{"compound": "amorphous InGaZnO4 of low density (5.53 g/cm³)", "system": "O atom (bonded to 2 Ga and 1 Zn; 3.68 Å from the defect) at interstitial H (charge +1; as a hydroxyl; nearest metals Ga at 2.4 Å, Ga at 2.5 Å, In at 2.7 Å, Ga at 2.8 Å and In at 3.5 Å)", "method": "HSE06 on r2SCAN geometries", "remark": "such values missed their lab check; a learned potential made the glass", "quadrupole coupling C_Q of ¹⁷O [MHz]": 5.17}
{"compound": "first transition state in the aqueous cleavage of the Si-Ge bond of Si(OSiH3)3-GeH3 (a cluster model of SiGe under its native oxide) by OH⁻", "system": "3 further explicit waters, etchant at 1 mol/L, associative path; at this point: Si-O forms", "method": "ωB97M-V/SMD//B3LYP-D4", "Si-Ge Wiberg bond order (bond to the leaving group)": 0.90, "intrinsic atomic orbital charge on the central Si [e]": 1.53, "intrinsic atomic orbital charge on the leaving Ge [e]": 0.18, "Si-O Wiberg bond order (forming bond)": 0.14}
{"compound": "a-SiCN:H (21 at.% H, Si46N32C26H28)", "system": "one N2 molecule, at one cell's bottleneck, centred 1.21 Å from the nearest atom of the undisturbed glass, closest contact N to H 1.93 Å, at the transition state", "method": "r2SCAN+rVV10", "remark": "the glass is a bond-switching model; for the intact gas, which may also react with the glass; the gas only turns or shifts at the saddle; the gas is partly an ion, which semilocal DFT favours", "Bader charge of the molecule [e]": -0.32, "bond length in the molecule [Å]": 1.127, "largest displacement of an atom of the glass [Å]": 2.08, "strain energy of the glass [eV]": 2.02}
{"compound": "fully H-covered Si(110) (one terminal H per top Si)", "system": "surface Si atom (bonded to 4 Si; 1.9 Å below the surface's top heavy atom; one of 12 alike)", "method": "r2SCAN on r2SCAN+rVV10 geometries", "Bader charge of Si (ground state) [e]": 0.04, "Bader charge of Si (with the core hole, counting its charge) [e]": -1.53}
{"compound": "interstitial H near SiO2 on Si-strained Si0.75Ge0.25(001)", "system": "5.4 Å into the amorphous SiO2 from interface 1, bonded to 1 O at charge +1, bonded to 1 Si at charge -1", "method": "HISS", "remark": "one site in one model; its depth differs with its charge; the same calculation in HSE06 missed its lab check", "effective correlation energy U (charge 0) [eV]": -0.43}
{"compound": "polar orthorhombic (Pca21) Hf0.5Zr0.5O2 with Ca on 3.12% of the cation sites and compensating vacancies on 1.56% of the O sites", "system": "(001) film at -2% biaxial strain, one quasi-random Zr16Hf15CaO63 cell, uniform polarization reversal with the polar and spacer layers swapping roles", "method": "HSE06 on r2SCAN+rVV10 geometries", "remark": "not checked against measurements", "switching barrier [meV per formula unit]": 55.6}
{"compound": "orthorhombic YNi4Si", "space_group": "Cmmm", "system": "with the a axis shorter than b", "method": "RPBE", "remark": "not checked against measurements", "squared Drude plasma energy (along a) [eV²]": 13.3, "squared Drude plasma energy (along b) [eV²]": 22.8, "squared Drude plasma energy (along c) [eV²]": 17.0}
{"compound": "P2O5-SiO2 glass with an atomic ratio Si:P of 8:1 (model composition Si32P4O74)", "system": "one NO molecule", "method": "transition-state theory on r2SCAN on r2SCAN+rVV10 geometries", "remark": "not checked against measurements; the glass is a bond-switching model; the search can miss sites where the gas takes an electron or reacts; uncertain by an order of magnitude or more; a real film may be far more permeable", "log10 of the permeability in mol/(m s Pa) (dilute gas, 25 °C, median over 5 cells)": -29.6, "log10 of the permeability in mol/(m s Pa) (dilute gas, 200 °C, median over 5 cells)": -24.5, "log10 of the permeability in mol/(m s Pa) (dilute gas, 400 °C, median over 5 cells)": -21.8, "log10 of the permeability in mol/(m s Pa) (dilute gas, 900 °C, median over 5 cells)": -19.0}
{"compound": "an O vacancy with added S near the interface of amorphous Al2O3 on amorphous InGa3Zn2O8", "system": "0.7 Å into the amorphous Al2O3 from interface 1", "method": "HISS", "remark": "one site in one model; shallow levels aren't counted; includes a wider rearrangement of the stack; its depth differs with its charge", "stable charge with the Fermi level at the VBM of amorphous InGa3Zn2O8 [e]": 4, "stable charge with the Fermi level at the CBM of amorphous InGa3Zn2O8 [e]": 0.00}
{"compound": "cubic indium arsenide", "space_group": "F-43m", "system": "gallium incorporated on the indium sublattice (GaIn), in the growth that favours it most, with chemical potentials relative to the elements of -0.88 eV for Ga and -0.72 eV for In", "method": "r2SCAN+rVV10 with HSE06 band edges", "remark": "not checked against measurements", "formation energy with Fermi level at valence band top (charge 0) [eV]": 0.14, "formation energy with Fermi level in mid gap [eV]": 0.14}
{"compound": "α-cristobalite SiO2(101) surface with 4.9 single silanol groups per nm²", "system": "C atom (in C13H17HfO; bonded to H, 2 C and Hf; one of 8 alike) of the adsorbed product of the step O-H* + Hf(MeCp)2Me(OMe) → O-Hf(MeCp)2(OMe)* + CH4, coverage 0.61 per nm²", "method": "r2SCAN ΔSCF on r2SCAN+rVV10 geometries", "remark": "not checked against measurements; the product may have lower forms", "core-level C 1s binding-energy shift (relative to C bonded to H, 2 C and Hf in gaseous Hf(MeCp)2Me(OMe), 1.42, 1.42 and 2.50 Å from its heavy neighbours) [eV]": 0.36, "initial-state part of the C 1s shift (relative to C bonded to H, 2 C and Hf in gaseous Hf(MeCp)2Me(OMe), 1.42, 1.42 and 2.50 Å from its heavy neighbours) [eV]": 0.89, "final-state (screening) part of the C 1s shift (relative to C bonded to H, 2 C and Hf in gaseous Hf(MeCp)2Me(OMe), 1.42, 1.42 and 2.50 Å from its heavy neighbours) [eV]": -0.53}
{"compound": "gaseous PtMe(cod)", "system": "name: (1,5-cyclooctadiene)(methyl)platinum", "method": "ωB97M-V//ωB97X-D3(BJ)", "remark": "not checked against measurements", "vertical ionization energy [eV]": 6.22, "adiabatic ionization energy [eV]": 5.91, "vertical electron affinity [eV]": 0.42, "adiabatic electron affinity (the anion is rearranged) [eV]": 1.18, "anion vertical detachment energy (the anion is rearranged) [eV]": 1.88}